First-principles data

Calculations on polar orthorhombic (Pca21) Hf0.5Zr0.5O2 with Y on 6.25% of the cation sites, compensating vacancies on 1.56% of the O sites and uncompensated vacancies on 3.12% of the O sites (stress-free, one quasi-random Hf15Zr15Y2O61 cell, uniform polarization reversal through the tetragonal structure) with LDA (remark: the same calculation in r2SCAN+rVV10 missed its lab check; real films switch at far lower fields) yield a forward intrinsic coercive field (maximum-slope estimate from the switching path) of 9.1 MV/cm and an intrinsic switching field from the maximum slope of the energy path, backward of 7.1 MV/cm.
Calculations on o-HfO2 (Pca2₁, polar) ((111) film, 0% biaxial strain, homogeneous switching with exchange of the polar and spacer layers) with LDA (remark: the same calculation in r2SCAN+rVV10 missed its lab check; another path to the same state is lower; real films switch at far lower fields) yield a forward intrinsic coercive field (maximum-slope estimate from the switching path) of 19.6 MV/cm and an intrinsic switching field from the maximum slope of the energy path, backward of 19.6 MV/cm.
Calculations on polar Pca2₁ ZrO2 with cation-site fractions of 6.25% Y and 6.25% Ta (ε = +2% (biaxial), (001) film, Zr28Y2Ta2O64 SQS supercell, uniform P reversal, spacer and polar layers trading places) with GGA-PBEsol (remark: the same calculation in r2SCAN+rVV10 missed its lab check; real films switch at far lower fields) yield a forward intrinsic coercive field (maximum-slope estimate from the switching path) of 22.7 MV/cm and an intrinsic switching field from the maximum slope of the energy path, backward of 30.8 MV/cm.
Calculations on wz-GaN with a cation-site Sc concentration of 16.7% ((0001) thin film, in-plane biaxial strain +3%, one Ga40Sc8N48 quasirandom supercell, homogeneous ferroelectric switching along the path through the planar h-BN-like configuration) with r2SCAN+rVV10 (remark: this method missed its lab check; real films switch at far lower fields) yield a forward intrinsic coercive field (maximum-slope estimate from the switching path) of 24.9 MV/cm and an intrinsic switching field from the maximum slope of the energy path, backward of 25.1 MV/cm.
With r2SCAN+rVV10, we obtain for polar orthorhombic (Pca21) HfO2 with Sc on 6.25% of the cation sites and F on 3.12% of the anion sites (stress-free, one SQS (Hf30Sc2O62F2), homogeneous switching, polar layers become spacers and spacers become polar) (remark: this method missed its lab check; another path to the same state is lower; real films switch at far lower fields) a forward intrinsic coercive field (maximum-slope estimate from the switching path) of 18.3 MV/cm and an intrinsic switching field from the maximum slope of the energy path, backward of 13.9 MV/cm.
Calculations on polar orthorhombic ZrO2 (space group 29) with cation-site Y at 6.25% and compensating O vacancies on 1.56% of the O sublattice (uniform cation-plane-crossing switching path through Pbcm (oxygen crosses), (001) film, ε_biax = 0%, one quasirandom Zr30Y2O63 cell) with r2SCAN+rVV10 (remark: this method missed its lab check; real films switch at far lower fields) yield a forward intrinsic coercive field (maximum-slope estimate from the switching path) of 15.4 MV/cm and an intrinsic switching field from the maximum slope of the energy path, backward of 14.4 MV/cm.
Calculations on wurtzite AlN with 16.7% Mg and 8.33% Ta on the cation sublattice (stress-free, one Al36Mg8Ta4N48 SQS, homogeneous ferroelectric reversal along the path through the layered-hexagonal nonpolar reference) with GGA-PBEsol (remark: the same calculation in r2SCAN+rVV10 missed its lab check; real films switch at far lower fields) yield a forward intrinsic coercive field (maximum-slope estimate from the switching path) of 17.2 MV/cm and an intrinsic switching field from the maximum slope of the energy path, backward of 16.0 MV/cm.
With GGA-PBEsol, we obtain for polar orthorhombic ZrO2 (space group 29) with cation-site Ca at 9.38% and compensating O vacancies on 4.69% of the O sublattice (zero external stress, single Zr29Ca3O61 SQS cell, concerted ferroelectric switching by O migration across the cation layers via Pbcm) (remark: the same calculation in r2SCAN+rVV10 missed its lab check; the polar phase is strongly distorted; includes an atom's hop to another site; real films switch at far lower fields) a forward intrinsic coercive field (maximum-slope estimate from the switching path) of 17.6 MV/cm and an intrinsic switching field from the maximum slope of the energy path, backward of 19.7 MV/cm.
With LDA, we obtain for polar orthorhombic HfO2 whose cation sites are 6.25% Al and 3.12% Si, with 1.56% of the O sites vacant to compensate (stress-free, single Hf29Al2SiO63 special quasirandom structure, collective polarization reversal through the nonpolar tetragonal intermediate) (remark: the same calculation in r2SCAN+rVV10 missed its lab check; the tetragonal structure is distorted; real films switch at far lower fields) a forward intrinsic coercive field (maximum-slope estimate from the switching path) of 15.0 MV/cm and an intrinsic switching field from the maximum slope of the energy path, backward of 8.1 MV/cm.
Calculations on polar orthorhombic ZrO2 whose cation sites are 3.12% Al and 3.12% Gd, with 1.56% of the O sites vacant to compensate (zero external stress, single Zr30AlGdO63 SQS cell, concerted ferroelectric switching by O migration across the cation layers via Pbcm) with LDA (remark: the same calculation in r2SCAN+rVV10 missed its lab check; real films switch at far lower fields) yield a forward intrinsic coercive field (maximum-slope estimate from the switching path) of 12.9 MV/cm and an intrinsic switching field from the maximum slope of the energy path, backward of 12.8 MV/cm.
Calculations on polar orthorhombic HfO2 (space group 29) with cation-site Bi at 12.5% and compensating O vacancies on 3.12% of the O sublattice (stress-free, single Hf28Bi4O62 special quasirandom structure, collective polarization reversal through the nonpolar tetragonal intermediate) with r²SCAN (remark: the same calculation in r2SCAN+rVV10 missed its lab check; real films switch at far lower fields) yield a forward intrinsic coercive field (maximum-slope estimate from the switching path) of 12.3 MV/cm and an intrinsic switching field from the maximum slope of the energy path, backward of 12.7 MV/cm.
With LDA, we obtain for wz-Al0.67Sc0.33N with a cation-site Y concentration of 12.5% (stress-free, one Al26Sc16Y6N48 SQS, homogeneous ferroelectric reversal along the path through the layered-hexagonal nonpolar reference) (remark: the same calculation in r2SCAN+rVV10 missed its lab check; real films switch at far lower fields) a forward intrinsic coercive field (maximum-slope estimate from the switching path) of 8.4 MV/cm and an intrinsic switching field from the maximum slope of the energy path, backward of 7.7 MV/cm.
With GGA-PBEsol, we obtain for polar Pca2₁ ZrO2 with cation-site fractions of 6.25% La and 6.25% Nb (stress-free, one SQS (Zr28La2Nb2O64), homogeneous switching, polar layers become spacers and spacers become polar) (remark: the same calculation in r2SCAN+rVV10 missed its lab check; real films switch at far lower fields) a forward intrinsic coercive field (maximum-slope estimate from the switching path) of 6.8 MV/cm and an intrinsic switching field from the maximum slope of the energy path, backward of 8.5 MV/cm.
Calculations on O-deficient orthorhombic Pca2_1 Hf0.5Zr0.5O2 with uncompensated vacancies on 1.56% of the O sites (stress-free, single Hf16Zr16O63 special quasirandom structure, collective polarization reversal through the nonpolar tetragonal intermediate) with r2SCAN+rVV10 (remark: this method missed its lab check; real films switch at far lower fields) yield a forward intrinsic coercive field (maximum-slope estimate from the switching path) of 14.6 MV/cm and an intrinsic switching field from the maximum slope of the energy path, backward of 14.3 MV/cm.
Calculations on wurtzite-structure ZnO alloyed with Mg at 25% cation-site occupancy, Mg atoms filling entire columns along c (Zn36Mg12O48 cell relaxed to zero stress, spatially uniform P reversal passing through the layered hexagonal configuration) with LDA (remark: the same calculation in r2SCAN+rVV10 missed its lab check; real films switch at far lower fields) yield a forward intrinsic coercive field (maximum-slope estimate from the switching path) of 16.2 MV/cm and an intrinsic switching field from the maximum slope of the energy path, backward of 16.0 MV/cm.
With GGA-PBEsol, we obtain for o-ZrO2 (Pca2₁, polar) (stress-free, uniform polarization reversal with the polar and spacer layers swapping roles) (remark: the same calculation in r2SCAN+rVV10 missed its lab check; another path to the same state is lower; real films switch at far lower fields) a forward intrinsic coercive field (maximum-slope estimate from the switching path) of 16.6 MV/cm and an intrinsic switching field from the maximum slope of the energy path, backward of 16.7 MV/cm.
Calculations on polar orthorhombic Hf0.5Zr0.5O2 (space group 29) with cation-site Al at 6.25% and compensating O vacancies on 1.56% of the O sublattice (uniform cation-plane-crossing switching path through Pbcm (oxygen crosses), (001) film, ε_biax = +2%, one quasirandom Hf15Zr15Al2O63 cell) with r2SCAN+rVV10 (remark: this method missed its lab check; real films switch at far lower fields) yield a forward intrinsic coercive field (maximum-slope estimate from the switching path) of 18.2 MV/cm and an intrinsic switching field from the maximum slope of the energy path, backward of 15.7 MV/cm.
Calculations on polar orthorhombic Hf0.5Zr0.5O2 whose cation sites are 3.12% Y and 3.12% Ga, with 1.56% of the O sites vacant to compensate (stress-free, single Hf15Zr15YGaO63 special quasirandom structure, collective polarization reversal through the nonpolar tetragonal intermediate) with r²SCAN (remark: the same calculation in r2SCAN+rVV10 missed its lab check; real films switch at far lower fields) yield a forward intrinsic coercive field (maximum-slope estimate from the switching path) of 10.6 MV/cm and an intrinsic switching field from the maximum slope of the energy path, backward of 5.6 MV/cm.
Calculations on wz-Ga0.75Sc0.25N with a cation-site Lu concentration of 4.17% (stress-free, one Ga34Sc12Lu2N48 SQS, homogeneous ferroelectric reversal along the path through the layered-hexagonal nonpolar reference) with LDA (remark: the same calculation in r2SCAN+rVV10 missed its lab check; real films switch at far lower fields) yield a forward intrinsic coercive field (maximum-slope estimate from the switching path) of 21.7 MV/cm and an intrinsic switching field from the maximum slope of the energy path, backward of 21.6 MV/cm.
With r²SCAN, we obtain for polar orthorhombic ZrO2 (space group 29) with cation-site Ba at 3.12% and compensating O vacancies on 1.56% of the O sublattice (uniform cation-plane-crossing switching path through Pbcm (oxygen crosses), (001) film, ε_biax = -3%, one quasirandom Zr31BaO63 cell) (remark: the same calculation in r2SCAN+rVV10 missed its lab check; real films switch at far lower fields) a forward intrinsic coercive field (maximum-slope estimate from the switching path) of 17.1 MV/cm and an intrinsic switching field from the maximum slope of the energy path, backward of 15.0 MV/cm.
With r2SCAN+rVV10, we obtain for polar orthorhombic (Pca21) Hf0.5Zr0.5O2 with Ge on 6.25% of the cation sites ((001) film at 0% biaxial strain, one quasi-random Hf15Zr15Ge2O64 cell, uniform polarization reversal with the polar and spacer layers swapping roles) (remark: this method missed its lab check; real films switch at far lower fields) a forward intrinsic coercive field (maximum-slope estimate from the switching path) of 9.4 MV/cm and an intrinsic switching field from the maximum slope of the energy path, backward of 8.7 MV/cm.
With r2SCAN+rVV10, we obtain for polar orthorhombic HfO2 (space group 29) with cation-site Ba at 3.12% and compensating O vacancies on 1.56% of the O sublattice (uniform cation-plane-crossing switching path through Pbcm (oxygen crosses), (111) film, ε_biax = +1%, one quasirandom Hf31BaO63 cell) (remark: this method missed its lab check; real films switch at far lower fields) a forward intrinsic coercive field (maximum-slope estimate from the switching path) of 19.6 MV/cm and an intrinsic switching field from the maximum slope of the energy path, backward of 17.7 MV/cm.
Calculations on wz-Al0.83Sc0.17N with a cation-site Ga concentration of 16.7% (stress-free, one Al32Sc8Ga8N48 SQS, homogeneous ferroelectric reversal along the path through the layered-hexagonal nonpolar reference) with LDA (remark: the same calculation in r2SCAN+rVV10 missed its lab check; real films switch at far lower fields) yield a forward intrinsic coercive field (maximum-slope estimate from the switching path) of 21.8 MV/cm and an intrinsic switching field from the maximum slope of the energy path, backward of 21.9 MV/cm.
With r²SCAN, we obtain for polar orthorhombic HfO2 (space group 29) with cation-site Sr at 3.12% and compensating O vacancies on 1.56% of the O sublattice (uniform cation-plane-crossing switching path through Pbcm (oxygen crosses), (111) film, ε_biax = -3%, one quasirandom Hf31SrO63 cell) (remark: the same calculation in r2SCAN+rVV10 missed its lab check; real films switch at far lower fields) a forward intrinsic coercive field (maximum-slope estimate from the switching path) of 17.7 MV/cm and an intrinsic switching field from the maximum slope of the energy path, backward of 21.6 MV/cm.